Computed values

Within DFT-PBEsol, MgZnO2 in R-3m (+1.6% uniaxial strain along [1-100]) is found to have a c-axis lattice parameter of 14.57 Å, a ρ of 5.259 g/cm³, a ⟨dNN⟩ of 2.107 Å, a shortest O nearest-neighbour distance of 2.100 Å, a maximum first-shell O–neighbour separation r_max of 2.175 Å and a mean transverse strain ε_trans of -0.410 %.
Within DFT-PBEsol, AlH3 in R-3c (+2% biaxial strain in the (10-10) plane) is found to have a c-axis lattice parameter of 11.98 Å, a ρ of 1.525 g/cm³, a ⟨dNN⟩ of 1.728 Å, a shortest Al nearest-neighbour distance of 1.726 Å, a maximum first-shell Al–neighbour separation r_max of 1.736 Å and a (10-10) out-of-plane strain of -0.311 %. In the lab, unstrained AlH3 (R-3c) shows a density of 1.48 g/cm³. In the lab, unstrained AlH3 (hexagonal, R-3c) shows c = 11.81 Å.
Sc2AlN3 in P-3m1 (+2% biaxial strain in the (10-10) plane) was studied in DFT-PBEsol, where its c-axis lattice parameter equals 7.635 Å, its ρ equals 4.172 g/cm³, its ⟨dNN⟩ equals 2.139 Å, its shortest Sc nearest-neighbour distance equals 2.205 Å, its maximum first-shell Sc–neighbour separation r_max equals 2.240 Å and its (10-10) out-of-plane strain equals -1.009 %.